{"formula": "h-boron nitride", "sg": "P6_3/mmc, no. 194", "case": "interstitial C atom (C_i)", "xc": "r2SCAN+rVV10", "remark": "this charge state isn't settled", "nearest-neighbor C-N distance (charge state 0) [Å]": 1.47}